| crystal | system | method | remark | result |
|---|---|---|---|---|
| gaseous RuS2 | name: ruthenium disulfide | PBE0-D3(BJ)//ωB97X-D3(BJ) | not checked against measurements; a ground state's spin is unsure | first adiabatic ionization energy (cation relaxes to a rearranged structure) 7.69 eV; VEA 2.46 eV; adiabatic electron affinity 2.66 eV; first VDE of the corresponding monoanion 2.76 eV |
| gaseous B(SiMe3)Cl | name: chloro(trimethylsilyl)boron | ωB97M-V//ωB97X-D3(BJ) | not checked against measurements | adiabatic IE 6.16 eV |
| gaseous CrBr3 | name: chromium tribromide | r2SCAN-D4//ωB97X-D3(BJ) | not checked against measurements; a ground state's spin is unsure | adiabatic IE 9.27 eV |
| gaseous MnBr(CO)3 | name: bromotricarbonylmanganese | r2SCAN-D4//ωB97X-D3(BJ) | not checked against measurements | adiabatic IE 8.32 eV; VEA 1.94 eV; adiabatic electron affinity 2.34 eV; first VDE of the corresponding monoanion 2.54 eV |